monoclinic Mn2 O7 P1 V1 (space group Cm) | PBE0 (remark: doubtful: it includes the strain energy of another functional's geometry) | energy of mixing from Mn2V2O7 and Mn2P2O7 in the C2/m structure: -7.983 meV/atom